1. PbGeO2 (Cm), under 2 GPa pressure: LDA effective mass of electrons 0.46 m₀
2. ordered Rb0.4K0.6Cl (C2/m), +1% equibiaxial strain in (001): PBEsol lattice parameter a 16.25 Å, b 5.397 Å, c 6.532 Å, ρ 2.805 g cm⁻³, mean distance to the closest neighbouring atom 3.237 Å, shortest Rb nearest-neighbour distance 3.248 Å
3. Nb2CAs MAX phase: PBEsol cell volume per atom 14.0 Å^3/atom
4. YV4Ag3O12 (C2/m): r2SCAN net magnetic moment μ 0.00 μB/atom
5. W2ReO9 (P-3m1): LDA DOS within ~0.4 eV of E_F 0.132 states/eV per atom
6. HfZr2N3 (Immm): revTPSS DOS within ~0.2 eV of E_F 0.321 states/eV per atom
7. NbVC (P3m1), +3% equibiaxial strain in (11-20): MACE-MPA-0 (machine-learned potential) E_strain 26.47 meV atom⁻¹, average in-plane normal stress (+ tensile, − compressive) 10.78 GPa
8. Ta4C3N (Fmm2), shear strain of +1.12% between the [100] and [010] directions: MACE-MPA-0 (machine-learned potential) E_strain 0.180 meV atom⁻¹, shear stress σ_s 0.449 GPa
9. ordered Ba0.5Sr0.5TiO3 (P4/mmm): PBE cell volume per atom 12.7 Å^3/atom
10. ordered Sn0.25Ge0.375Si0.375 (Pm), -1.2% equibiaxial strain in (001): PET-OMAD-S (machine-learned potential) E_strain 2.763 meV atom⁻¹, average in-plane normal stress (+ tensile, − compressive) -1.537 GPa
11. ordered TiVW0.5Mo0.5 (C2/m): SevenNet-0 (machine-learned potential) cell volume per atom 16.1 Å^3/atom
12. HfTa2C3 (I4/mmm), +1.6% strain applied along the [100] axis: PBE DOS within ~0.2 eV of E_F 0.296 states/eV per atom, E_strain 4.059 meV atom⁻¹, uniaxial stress (+ tensile, − compressive) 6.952 GPa
13. Zr6NiZn (Pm-3): PBEsol cell volume per atom 19.3 Å^3/atom
14. ordered ZnS0.5Se0.5 (Pmn21): PBE wavenumber of the lowest-lying optical phonon at the Brillouin zone centre (negative if imaginary) 62.70 cm^-1
15. Ba2SrTi3O9 (Amm2), -1.6% equibiaxial strain in (001): PBEsol calculated band gap 1.96 eV
16. HfNb (Cm): PET-MAD-S 1.6 (machine-learned potential) formation energy from the elements 0.07 eV/atom